{"formula": "NbV5W4", "sg": "P4/mmm", "xc": "MACE-MPA-0 (machine-learned potential)", "remark": "without LO-TO splitting", "highest zone-center phonon frequency [cm-1]": 296}
{"formula": "intermetallic ZrTiSn", "sg": "P4/nmm, #129", "xc": "PET-OMAD-S (machine-learned potential)", "remark": "without LO-TO splitting", "highest zone-center phonon frequency [cm-1]": 269}